Calculated properties

## tungsten
DFT-LDA results
near-Fermi-level density of states (DOS, window half-width ≈ 0.2 eV): 0.473 states/eV per atom
⟨v$_{F}$⟩: 8.515 10⁵ m/s
isotropic shear modulus μ (Hill approximation): 157.9 GPa
Young's modulus (Voigt–Reuss–Hill average): 411.1 GPa
C$_{11}$: 582.4 GPa
C$_{12}$: 226.5 GPa
lab value: shear modulus = 152 GPa (bcc), Young's modulus = 390 GPa (fibre, tensile), C11 = 523.27 GPa (bcc, single crystal, 300 K), C12 = 198 GPa (bcc)

## ordered Si$_{0.5}$Ge$_{0.25}$Sn$_{0.25}$ [P3m1, trigonal]
DFT-LDA results
near-Fermi-level density of states (DOS, window half-width ≈ 0.2 eV): 0.106 states/eV per atom